{"formula": "Ag2CdGeS4", "sg": "I-42m", "xc": "PET-MAD-S 1.6 (machine-learned potential)", "bulk modulus K [GPa]": 56}